First-principles data

When intermetallic Ta8Au (space group No. 139) is calculated with EAM (force field), the elastic constant C44 is 75.62 GPa, the Poisson's ratio (Hill average) is 0.345, the longitudinal speed of sound in a polycrystal is 3.936 km/s, the transverse speed of sound in a polycrystal is 1.912 km/s and the elastic Debye temperature is 243.2 K.

When Co3Si2 (cobalt silicide) (space group No. 166) is calculated with DFT (LDA) (remark: doubtful: it includes the strain energy of another functional's geometry), the formation energy is -0.52 eV per atom.